{"compound": "product complex for the gas-phase ligand-exchange reaction ZrCl4 + Ga(CH3)3 → Zr(CH3)Cl3 + Ga(CH3)2Cl", "system": "in the singlet electronic state", "method": "PBE0-D3(BJ)//ωB97X-D3(BJ)", "remark": "not checked against measurements", "enthalpy at 298 K relative to the separated reactants [kJ/mol]": -47.8}
{"compound": "reaction Si3H8* → SiH3SiH2* + SiH3* on Si-terminated CoSi2(111) precovered with 0.7 iPr-dad per nm²", "system": "1.49 nm² cell, iPr-dad: 1,4-diisopropyl-1,4-diazabutadiene", "method": "RPBE//rev-vdW-DF2", "remark": "not checked against measurements", "reaction energy (each species adsorbed separately) [eV]": -1.30}
{"compound": "reactant complex of the gas-phase oxidative addition Ru(acac)2(CO) + CH3OH → RuH(CH3O)(acac)2(CO)", "system": "singlet; acac: acetylacetonate", "method": "ωB97X-D3(BJ)", "O-H distance (bond that the reaction breaks) [Å]": 0.97, "O-H Mayer bond order (bond that the reaction breaks)": 0.94, "Ru-O distance (bond that the reaction forms) [Å]": 2.21, "Ru-O Mayer bond order (bond that the reaction forms)": 0.24, "Ru-H distance (bond that the reaction forms) [Å]": 2.64, "Ru-H Mayer bond order (bond that the reaction forms)": 0.02}
{"compound": "amorphous phase of In-Ga-Zn-O with 2:1:3 cation stoichiometry", "system": "O atom (bonded to 2 In, 1 Ga and 2 Zn at 1.97 to 2.58 Å), quenched sample no. 6, free of defects", "method": "r2SCAN with semicore states", "remark": "such values missed their lab check; a learned potential made the glass", "quadrupole coupling C_Q of ¹⁷O [MHz]": 1.74}
{"compound": "clean Ti(0001)", "system": "F atom (in C5HF4O2; bonded to C; one of 4 alike) of reacted hexafluoroacetylacetone (enol) (split into C5HF4O2 (on Ti), 2 × F (on Ti) and H (on Ti)), areal coverage of 0.84 per square nanometer", "method": "r2SCAN+rVV10", "remark": "other products may be lower", "bond length F-C [Å]": 1.32, "height above the adsorbate-free surface's top heavy atom [Å]": 3.5}
{"compound": "O2 adsorbed on Ru(0001) precovered with 1.3 cod per nm²", "system": "1.59 nm² cell, cod: 1,5-cyclooctadiene", "method": "rev-vdW-DF2", "remark": "this method missed its lab check on clean surfaces; an adsorbed state may be short-lived; it may split as it lands", "adsorption energy (negative if bound) [eV]": -2.22}
{"compound": "bare wurtzite ZnO(10-10)", "system": "reaction SiH2(NEt2)2 → SiH2(NEt2)* + NEt2* (dissociative adsorption), 1.34 nm² cell", "method": "rev-vdW-DF2//r2SCAN+rVV10", "remark": "not checked against measurements", "adsorption energy before reaction (negative if bound) [eV]": -2.62, "reaction energy (from the separated reactants to the product) [eV]": -1.72, "reaction energy (from the separated reactants to the product, at the best site found) [eV]": -1.92}
{"compound": "InGaZnO4", "space_group": "P2/m", "system": "Al on Zn's site next to a vacancy of Ga, with its cations ordered, net spin 1 μB at charge +1 and 0 μB at charge 0", "method": "DD-r2SCAN + one-dimensional multiphonon theory with HSE06 coupling", "remark": "one charge is never the lowest (negative U); from an extrapolated curve; other routes probably dominate; such values missed their lab check badly, and real capture can be far faster", "direct multiphonon capture cross-section at 300 K (hole capture at charge 0) [cm²]": 1.9e-17}
{"compound": "MoBr4 on Si-terminated tetragonal MoSi2(112) with 8.1 preadsorbed Cl atoms per nm²", "system": "supercell area of 1.24 nm²", "method": "r2SCAN+rVV10//rev-vdW-DF2", "remark": "the same calculation in rev-vdW-DF2 missed its lab check on clean surfaces; the surface itself rearranges; it may split as it lands; the layer has a lower arrangement that the search missed; may include a further rebuilding of the surface; it binds differently on the clean surface", "change in adsorption energy from the clean surface (positive if weaker) [eV]": 2.56}
{"compound": "reaction CH3* → CH2* + H* on Si-terminated PtSi(011) (axes b < a < c) precovered with 15.8 Si per nm²", "system": "supercell area of 1.58 nm²", "method": "optB88-vdW//rev-vdW-DF2", "remark": "the same calculation in rev-vdW-DF2 missed its lab check on clean surfaces' barriers; the surface itself rearranges; the layer rearranges into a lower form than its reference; an adsorbed state may be short-lived; the barrier may be too high, as the path starts above the reactants' lowest state; the search may have missed a lower arrangement of the layer", "reverse activation barrier from the separately adsorbed products [eV]": 2.16}
{"compound": "amorphous phase of HfSiO4", "system": "reaction Hf-O + HBr → Hf-Br + H-O of one molecule with one Hf-O bond, mean of representative bonds, n = 3", "method": "PBE0-D3(BJ) on r2SCAN+rVV10 geometries", "remark": "the same calculation in r2SCAN+rVV10 missed its lab check on reaction energies; a learned potential made the glass; the search is unsure in glasses with a metal; many such bonds gave no path; at some sites the attacked bond doesn't fully break", "reaction energy (from the free gas and the empty glass, negative if favourable) [eV]": 0.77}
{"compound": "COOH adsorbed on Rh(111) precovered with hexafluoroacetylacetonate at 1.3 per nm²", "system": "1.57 nm² cell, hfac: hexafluoroacetylacetonate", "method": "optB88-vdW//rev-vdW-DF2", "remark": "the same calculation in rev-vdW-DF2 missed its lab check on clean surfaces; the clean surface's cell may differ in width", "change in adsorption energy from the clean surface (positive if weaker) [eV]": -0.22}
{"compound": "NbN (niobium(III) nitride)", "space_group": "#187", "system": "bound Cl–vacancy pair, with the vacancy on the Nb site,, Cl adjacent to 6 N and 8 Nb, including the cost of creating the vacancy, HCl as Cl source with H2 as by-product, elemental reservoir for the removed Nb", "method": "r2SCAN", "remark": "not checked against measurements", "solution energy (without zero-point energy) [eV]": 7.83, "solution energy (with zero-point energy) [eV]": 7.83}
{"compound": "Si–Si cleavage step in silicon wet etching by aqueous OH⁻ with N(CH3)4⁺ (cluster model SiH2F-SiH3)", "system": "associative route in 1 M pre-associated etchant with 3 extra explicit solvent waters", "method": "ωB97M-V/SMD//B3LYP-D4", "remark": "this method missed its lab check; no saddle was found, so a constrained structure stands in for it; in ωB97M-V/SMD it lies below a neighboring minimum, so is no barrier from that side", "Gibbs energy of the first transition state relative to the separated reactants (Si-O forms, 25 °C) [kJ/mol]": 24.5}
{"compound": "PbZrO3", "space_group": "Pbam", "system": "interstitial Na", "method": "r2SCAN", "remark": "this charge state isn't settled", "distance from the Na atom to its nearest neighbour, O (charge -1) [Å]": 2.18}
{"compound": "gaseous Hf(MeCp)(NMe2)2", "system": "name: bis(dimethylamido)(methylcyclopentadienyl)hafnium", "method": "binary-encounter-Bethe (BEB) theory on G0W0 levels//ωB97X-D3(BJ)", "remark": "not checked against measurements", "peak total electron-impact ionization cross section [Å²]": 39.0, "electron energy at the peak of the ionization cross section [eV]": 70}